Computed values

Calculations on interstitial H in HfO2 [Pca21] (charge 0, spin 1/2, about C1 symmetry, nucleus: Hf with 7 O at 2.08 to 2.25 Å and 1 H at 2.54 Å, 2.54 Å from the atom with the most spin) with PBEsol on HSE06 geometries (remark: hardly checked against measurements for such a metal; this charge is never the stable one; the electron may be partly the host's own; the orbital term is left out, and may be large; the isotropic part lacks core polarization) yield a Hf-177 isotropic HFCC of 12.8 MHz and a ¹⁷⁷Hf anisotropic hyperfine parameter b (A∥ = a + 2b) of 9.24 MHz.